low-cristobalite SiO2(101) with 4.9 single silanol groups per square nanometre, reaction O-Sb(OEt)2* + H2O + H2O → O-Sb(OH)(OEt)* + EtOH + H2O (co-reactant's ligand exchange; following O-H* + Sb(OEt)3 → O-Sb(OEt)2* + EtOH; the grafted Sb is bonded to one O of the surface), 1.63 nm² supercell by HSE06-D3(BJ)//r2SCAN+rVV10 (remark: r2SCAN+rVV10 missed its lab check on barriers) => forward reaction barrier from the adsorbed state 0.94 eV, transition-state energy relative to the separated reactants -0.37 eV, backward barrier from the adsorbed products 0.13 eV, ΔE‡_overall, largest rise from any state to a subsequent one, desorption step included 1.59 eV